Computed values

Q: What does r²SCAN give for AlHfVO$_6$ [Pna2$_1$, #33] (no spin)?
A: The density is 6.62 g/cm3 and the cohesive energy is 6.65 eV per atom.